DFT results

With PBE, we obtain for CsRbSb4S8 (P1, No. 1) a mean distance from Rb to its 9 nearest neighbours of 3.636 Å.